Simulation summary

DFT (r2SCAN) gives substitutional N on the O site in O3-CrLiO2 (1 of 14 replaced) (remark: not the ground state) a net spin magnetization integrated over the cell of 20 μ_B and a largest atomic spin magnetic moment of 2.860 μ_B.
DFT (PBEsol) gives a neutral vacant K site in InKTe2 in I4/mcm (32-atom simulation cell) (remark: doubtful) a net spin magnetization integrated over the cell of 0.981 μ_B.
DFT (r2SCAN) gives a neutral Ir-on-Mn antisite in IrMnO4 in I41md (24-atom cell) a net spin magnetization integrated over the cell of 1.959 μ_B and a largest atomic spin magnetic moment of 2.554 μ_B.
vdW-DF2 predicts that a neutral Ba-on-La antisite in BaLa2RuO6 in R-3 (40-atom cell) has a net spin magnetization integrated over the cell of 9 μ_B and a largest atomic spin magnetic moment of 1.825 μ_B.
AM05 predicts that substitutional Al on the Cd site in BiBr6CdCs in P312 (1 of 6 replaced) has a net spin magnetization integrated over the cell of 1 μ_B and a largest atomic spin magnetic moment of 0.207 μ_B.
TPSSh predicts that substitutional Au on the B site in BCuS2 in I-42d (1 of 8 replaced) (remark: doubtful) has a net spin magnetization integrated over the cell of 0.250 μ_B and a largest atomic spin magnetic moment of 0.039 μ_B.
r2SCAN+rVV10 predicts that substitutional Ti on the Sb site in Na2SbScTe4 in P2/m (1 of 4 replaced) has a net spin magnetization integrated over the cell of 1 μ_B and a largest atomic spin magnetic moment of 0.996 μ_B.
LDA+U predicts that a neutral Ti-on-Al antisite (site 2 of 2) in Al4TiGeO10 in Amm2 (48-atom cell) has a net spin magnetization integrated over the cell of 0.999 μ_B and a largest atomic spin magnetic moment of 0.824 μ_B.
DFT (r2SCAN) gives substitutional W on the Mo site in Mo2O10TiV in P4 (1 of 4 replaced) a net spin magnetization integrated over the cell of 1.999 μ_B and a largest atomic spin magnetic moment of 0.951 μ_B.
DFT (PBEsol) predicts that H substituting for O (site 4 of 5) in La2SiO5 in P21/c (1 in 40) has a net spin magnetization integrated over the cell of 1 μ_B and a largest atomic spin magnetic moment of 0.073 μ_B.
rVV10 predicts that substitutional B on the Sn site in 4H-S2Sn (1 of 8 replaced) has a net spin magnetization integrated over the cell of 1 μ_B and a largest atomic spin magnetic moment of 0.257 μ_B.
DFT (r2SCAN) predicts that substitutional Co on the Ta site in cubic KO3Ta (1 of 8 replaced) (remark: doubtful: the moment doesn't fit the electron count, so bands are partly filled on this k-mesh) has a net spin magnetization integrated over the cell of 3.111 μ_B and a largest atomic spin magnetic moment of 1.970 μ_B.
DFT (r2SCAN) gives substitutional vanadium on the Cu site in stannite Cu2GeSe4Zn (1 of 8 replaced) (remark: doubtful: the moment doesn't fit the electron count, so bands are partly filled on this k-mesh) a net spin magnetization integrated over the cell of 3.4 μ_B and a largest atomic spin magnetic moment of 2.424 μ_B.
r2SCAN+rVV10 predicts that substitutional Hg on the Li site in ilmenite-type LiNbO3 in R-3 (1 of 8 replaced) has a net spin magnetization integrated over the cell of 1 μ_B and a largest atomic spin magnetic moment of 0.205 μ_B.
r2SCAN+rVV10 gives substitutional S on the Te site (next to 1 Ag and 3 Mn) in AgMnNaTe2 in P3m1 (1 of 12 replaced) (remark: not the ground state) a net spin magnetization integrated over the cell of 30 μ_B and a largest atomic spin magnetic moment of 4.535 μ_B.
r2SCAN+rVV10 predicts that substitutional Mo on the Mg site in NaCl-type MgSe (1 of 27 replaced) (remark: doubtful: the moment doesn't fit the electron count, so bands are partly filled on this k-mesh) has a net spin magnetization integrated over the cell of 3.5 μ_B and a largest atomic spin magnetic moment of 2.839 μ_B.